DFT results

Q: What does GGA-PBE give for CoAuC<sub>2</sub>Se<sub>2</sub>(010) [Pc, No. 7] (5.6 Å film)?
A: The VBM depth below vacuum is 4.6 eV.

Task: estimate the MACE-MPA-0+D3(BJ) (machine-learned potential) result for In<sub>2</sub>Ga<sub>2</sub>SSe<sub>3</sub> [P3m1, No. 156].
Answer: G<sub>Hill</sub> 16.22 GPa, E<sub>Hill</sub> 41.03 GPa, C11 77.14 GPa, C12 29.11 GPa, C13 10.09 GPa and C33 35.65 GPa

Task: estimate the r2SCAN+D3(BJ) result for β-silicon nitride(0001) [P6<sub>3</sub>/m, No. 176] (7.3 Å film).
Answer: CBM depth below vacuum 3.7 eV
In experiments on Si3N4 (amorphous), the electron affinity is 2 eV.

Task: estimate the GGA-PBEsol result for HfTaNbC<sub>3</sub> [Imm2, No. 44].
Answer: average DOS within approximately ±0.2 eV of the Fermi level 0.293 states/eV per atom

Q: What does GGA-PBEsol give for BaCa2Ta3O9 [P-3m1]?
A: The calculated density is 7.688 g/cm^3, the mean nearest-neighbour distance is 2.142 angstrom, the lattice constant a is 5.694 angstrom, the length of lattice vector c is 6.957 angstrom, the mean nearest-neighbour (NN) distance of barium for a coordination number of 12 is 2.875 angstrom and the mean nearest-neighbour (NN) distance of calcium for a coordination number of 12 is 2.835 angstrom.

Task: estimate the GGA-PBEsol result for In<sub>2</sub>GaTe<sub>2</sub>Se [P3m1, No. 156] (remark: without LO-TO splitting).
Answer: highest-frequency Γ mode without LO–TO splitting 131 1/cm

Q: What does GGA-PBEsol give for ordered HgS<sub>0.5</sub>Te<sub>0.5</sub> [R3m, No. 160]?
A: The E<sub>form</sub> is -0.2 eV atom⁻¹.

Task: estimate the PBE+D3(BJ) result for sodium bismuth sulfide(11-20) [R-3m, No. 166] (16.3 Å film) (remark: doubtful: it includes the strain energy of another functional's geometry).
Answer: surface energy per unit area 0.8 J m-2